{"compound": "H₁₂Si₁₀₈ model of a-Si:H with 10% H", "system": "reaction Si-H + H2S → Si-SH + H2 of one molecule with one Si-H bond, single bond picked as typical, 1.5 Å, attacked Si with H/Si neighbour counts 1/3, leaving H with 1 Si neighbours", "method": "transition-state theory on r2SCAN+rVV10", "remark": "not checked against measurements; a learned potential made the glass; other bonds change too; includes the molecule's move from another atom, where it may react more easily; no tunnelling or back reaction", "log10 of the prefactor in s⁻¹ (including the zero-point term, 25 °C)": 13.9, "log10 of the rate constant in s⁻¹ (once the molecule is beside the bond, 400 °C)": -3.3, "log10 of the prefactor in s⁻¹ (including the zero-point term, 400 °C)": 13.3, "log10 of the rate constant in s⁻¹ (once the molecule is beside the bond, 900 °C)": 3.6, "log10 of the prefactor in s⁻¹ (including the zero-point term, 900 °C)": 13.2}
{"compound": "SiO₂ (amorphous, Si:OH = 6:1, model formula Si₃₆O₇₅H₆)", "system": "reaction Si-O + CH3OH → Si-OCH3 + H-O of one molecule with one Si-O bond, one typical bond, r = 1.62 Å, θ(Si–O–Si) = 128°, nearest neighbors of attacked Si: 4 O, of leaving O: 2 Si", "method": "transition-state theory on r2SCAN+rVV10", "remark": "not checked against measurements; the glass is a bond-switching model; the highest of 2 saddles; rough, as the saddle's unstable mode wasn't resolved; a higher saddle may lie on the way; no tunnelling or back reaction", "log10 of the prefactor in s⁻¹ (including the zero-point term, 900 °C)": 13.1}